1. Mg<sub>23</sub>Ce<sub>6</sub>Sb (Fm-3m): r²SCAN plasma frequency 1.87 eV, rms Fermi velocity 2.16 ×10⁵ m/s, resistivity times mean free path 33.7 ×10⁻¹⁶ Ω m², spin polarisation of current -1 %
2. ZrIr (P21/m): r²SCAN plasma frequency 4.82 eV, rms Fermi velocity 5.47 ×10⁵ m/s, resistivity times mean free path 12.1 ×10⁻¹⁶ Ω m², lowest plasma frequency 3.64 eV, highest plasma frequency 5.74 eV, resistivity times mean free path along best axis 8.71 ×10⁻¹⁶ Ω m²
3. PdMgP (P-62m): r²SCAN plasma frequency 3.69 eV, rms Fermi velocity 3.75 ×10⁵ m/s, resistivity times mean free path 15.7 ×10⁻¹⁶ Ω m², lowest plasma frequency 3.20 eV, highest plasma frequency 4.52 eV, resistivity times mean free path along best axis 12.5 ×10⁻¹⁶ Ω m²
4. Al<sub>5</sub>InBa<sub>5</sub> (P-6m2): r²SCAN plasma frequency 2.24 eV, rms Fermi velocity 3.68 ×10⁵ m/s, resistivity times mean free path 39.4 ×10⁻¹⁶ Ω m², lowest plasma frequency 2.17 eV, highest plasma frequency 2.28 eV, resistivity times mean free path along best axis 38.3 ×10⁻¹⁶ Ω m²
5. ScZnLa<sub>2</sub>S<sub>5</sub> (Cmc2<sub>1</sub>): r²SCAN plasma frequency 2.35 eV, rms Fermi velocity 4.91 ×10⁵ m/s, resistivity times mean free path 45.4 ×10⁻¹⁶ Ω m², lowest plasma frequency 0.71 eV, highest plasma frequency 3.16 eV, resistivity times mean free path along best axis 26.2 ×10⁻¹⁶ Ω m²
6. Ba4PdZn3 (Pmm2): r²SCAN plasma frequency 2.58 eV, rms Fermi velocity 3.21 ×10⁵ m/s, resistivity times mean free path 26.4 ×10⁻¹⁶ Ω m², lowest plasma frequency 1.45 eV, highest plasma frequency 3.00 eV, resistivity times mean free path along best axis 20.0 ×10⁻¹⁶ Ω m²
7. Mo<sub>4</sub>W<sub>3</sub> (I4/mmm): r²SCAN plasma frequency 7.37 eV, rms Fermi velocity 8.37 ×10⁵ m/s, resistivity times mean free path 8.23 ×10⁻¹⁶ Ω m², lowest plasma frequency 7.33 eV, highest plasma frequency 7.46 eV, resistivity times mean free path along best axis 7.90 ×10⁻¹⁶ Ω m²
8. Ru<sub>5</sub>WSc<sub>2</sub>Si<sub>2</sub> (P4/mbm): r²SCAN plasma frequency 0.90 eV, rms Fermi velocity 2.40 ×10⁵ m/s, resistivity times mean free path 178 ×10⁻¹⁶ Ω m², lowest plasma frequency 0.84 eV, highest plasma frequency 0.93 eV, resistivity times mean free path along best axis 147 ×10⁻¹⁶ Ω m²
9. AlCu<sub>4</sub>Sr<sub>2</sub>Ge<sub>3</sub> (P-4m2): r²SCAN plasma frequency 5.27 eV, rms Fermi velocity 7.02 ×10⁵ m/s, resistivity times mean free path 12.9 ×10⁻¹⁶ Ω m², lowest plasma frequency 4.52 eV, highest plasma frequency 5.60 eV, resistivity times mean free path along best axis 11.3 ×10⁻¹⁶ Ω m²
10. Hf6Ge2B (P-62m): r²SCAN plasma frequency 3.22 eV, rms Fermi velocity 4.26 ×10⁵ m/s, resistivity times mean free path 20.4 ×10⁻¹⁶ Ω m², lowest plasma frequency 2.19 eV, highest plasma frequency 4.64 eV, resistivity times mean free path along best axis 9.91 ×10⁻¹⁶ Ω m²
11. Zr8Co3Au (C222): r²SCAN plasma frequency 2.16 eV, rms Fermi velocity 1.72 ×10⁵ m/s, resistivity times mean free path 19.9 ×10⁻¹⁶ Ω m², lowest plasma frequency 1.92 eV, highest plasma frequency 2.38 eV, resistivity times mean free path along best axis 17.2 ×10⁻¹⁶ Ω m²
12. HfPd6Au2 (C2/m): r²SCAN plasma frequency 3.98 eV, rms Fermi velocity 5.36 ×10⁵ m/s, resistivity times mean free path 18.0 ×10⁻¹⁶ Ω m², lowest plasma frequency 3.15 eV, highest plasma frequency 4.91 eV, resistivity times mean free path along best axis 12.7 ×10⁻¹⁶ Ω m²
13. Pt<sub>6</sub>CoGe (Fmmm): r²SCAN plasma frequency 3.76 eV, rms Fermi velocity 3.41 ×10⁵ m/s, resistivity times mean free path 14.3 ×10⁻¹⁶ Ω m², lowest plasma frequency 2.44 eV, highest plasma frequency 5.08 eV, resistivity times mean free path along best axis 9.75 ×10⁻¹⁶ Ω m²
14. CaPd4As2 (Cmmm): r²SCAN plasma frequency 4.12 eV, rms Fermi velocity 5.49 ×10⁵ m/s, resistivity times mean free path 17.0 ×10⁻¹⁶ Ω m², lowest plasma frequency 4.02 eV, highest plasma frequency 4.18 eV, resistivity times mean free path along best axis 15.3 ×10⁻¹⁶ Ω m²
15. Al<sub>2</sub>MoTi<sub>5</sub> (I4/mmm): r²SCAN plasma frequency 2.36 eV, rms Fermi velocity 2.75 ×10⁵ m/s, resistivity times mean free path 26.3 ×10⁻¹⁶ Ω m², lowest plasma frequency 2.14 eV, highest plasma frequency 2.46 eV, resistivity times mean free path along best axis 25.5 ×10⁻¹⁶ Ω m²
16. Y2Zn3 (Cmcm): r²SCAN plasma frequency 3.93 eV, rms Fermi velocity 4.36 ×10⁵ m/s, resistivity times mean free path 14.8 ×10⁻¹⁶ Ω m², lowest plasma frequency 2.66 eV, highest plasma frequency 4.91 eV, resistivity times mean free path along best axis 9.88 ×10⁻¹⁶ Ω m²
17. Pt<sub>5</sub>RuHf<sub>2</sub> (Pbam): r²SCAN plasma frequency 3.48 eV, rms Fermi velocity 3.61 ×10⁵ m/s, resistivity times mean free path 16.6 ×10⁻¹⁶ Ω m², lowest plasma frequency 3.29 eV, highest plasma frequency 3.68 eV, resistivity times mean free path along best axis 15.8 ×10⁻¹⁶ Ω m²
18. Ag<sub>3</sub>PtMg<sub>4</sub> (P4/mmm): r²SCAN plasma frequency 7.51 eV, rms Fermi velocity 11.3 ×10⁵ m/s, resistivity times mean free path 10.2 ×10⁻¹⁶ Ω m², lowest plasma frequency 7.35 eV, highest plasma frequency 7.59 eV, resistivity times mean free path along best axis 9.96 ×10⁻¹⁶ Ω m²
19. La6SnSb2Te3 (C2/m): r2SCAN+rVV10 plasma frequency 3.28 eV, rms Fermi velocity 6.33 ×10⁵ m/s, resistivity times mean free path 29.6 ×10⁻¹⁶ Ω m², lowest plasma frequency 3.22 eV, highest plasma frequency 3.32 eV, resistivity times mean free path along best axis 28.9 ×10⁻¹⁶ Ω m²
20. NdNiO3 (Pnma): r2SCAN+U plasma frequency 2.64 eV, rms Fermi velocity 4.87 ×10⁵ m/s, resistivity times mean free path 37.3 ×10⁻¹⁶ Ω m², lowest plasma frequency 2.62 eV, highest plasma frequency 2.66 eV, resistivity times mean free path along best axis 36.8 ×10⁻¹⁶ Ω m²
21. Ga<sub>3</sub>Ir<sub>4</sub>Ca<sub>2</sub>Ge (P-4m2): r²SCAN plasma frequency 3.95 eV, rms Fermi velocity 5.30 ×10⁵ m/s, resistivity times mean free path 17.4 ×10⁻¹⁶ Ω m², lowest plasma frequency 2.64 eV, highest plasma frequency 4.47 eV, resistivity times mean free path along best axis 13.8 ×10⁻¹⁶ Ω m²
22. Fe<sub>2</sub>NbB<sub>4</sub> (Immm): r²SCAN plasma frequency 3.13 eV, rms Fermi velocity 3.20 ×10⁵ m/s, resistivity times mean free path 17.0 ×10⁻¹⁶ Ω m², lowest plasma frequency 2.96 eV, highest plasma frequency 3.44 eV, resistivity times mean free path along best axis 14.1 ×10⁻¹⁶ Ω m²
23. Zn<sub>4</sub>YCa (Immm): r²SCAN plasma frequency 4.68 eV, rms Fermi velocity 5.93 ×10⁵ m/s, resistivity times mean free path 14.4 ×10⁻¹⁶ Ω m², lowest plasma frequency 4.19 eV, highest plasma frequency 5.06 eV, resistivity times mean free path along best axis 12.3 ×10⁻¹⁶ Ω m²
24. Ca2Pt4AgGa3 (P-4m2): r²SCAN plasma frequency 4.31 eV, rms Fermi velocity 6.28 ×10⁵ m/s, resistivity times mean free path 17.3 ×10⁻¹⁶ Ω m², lowest plasma frequency 4.13 eV, highest plasma frequency 4.66 eV, resistivity times mean free path along best axis 15.9 ×10⁻¹⁶ Ω m²